a C dangling bond (backed by three Si, a C adatom over a second-layer C) near the interface of nitrided SiO2 on the polar faces of 4H-SiC, 0.5 Å into the amorphous SiO2 from interface 1, the Si face, (0001), of 4H-SiC against nitrided SiO2, total charge +1, reaction: C-H → bare C + H in a nearby bond by HISS (remark: one path at one site in one model; the bonds that change differ from those named; an end point may not be fully relaxed; the same calculation in HSE06 missed its lab check) -> energy of the initial state relative to the neutral passivated site alone and a hole at the valence edge of 4H-SiC -0.16 eV